Computed values

PBEsol+DMFT gives VAg3 (No. 221) a calculated energy gap of 0.00 eV.
HSE06 predicts that Hg2OS (I-42d) has a calculated energy gap of 0.00 eV.
HSEsol gives Hf3NiRh2 (No. 123) a calculated energy gap of 0.00 eV.
r²SCAN gives orthorhombic strontium molybdenum trioxide (under biaxial strain of -1.6% in the (001) plane) a calculated energy gap of 0.00 eV.
SCAN+rVV10 gives Rb3NbO4 (No. 121) (under biaxial strain of +4.5% in the (100) plane) a calculated energy gap of 3.43 eV.
PBEsol predicts that LiLuCl4 (No. 88) (under biaxial strain of -1.2% in the (100) plane) has a calculated energy gap of 4.50 eV.
HSE06 predicts that Ru7Ir (No. 139) has a calculated energy gap of 0.00 eV.
HSE06 gives Mg2CuAl (P63/mmc) a calculated energy gap of 0.00 eV.